[SOGGA] (010) monoclinic ZnInGeAs3 surface [Cm], 8.2 Å film: calculated bandgap = 0.47 eV
[HSE] Al2AsSb [Amm2], (110) surface, 7.7 Å film: calculated bandgap = 0.00 eV
[HSE] W-Ru compound WRu5, (10-10) film, about 8 Å thick ({11-20} on the underlying hexagonal axes), with Cu for the outermost Ru: calculated bandgap = 0.00 eV
[HSE] (110) cubic Mg-Y-Pd-Au compound MgYPdAu surface [F-43m], 9.6 Å film: calculated bandgap = 0.00 eV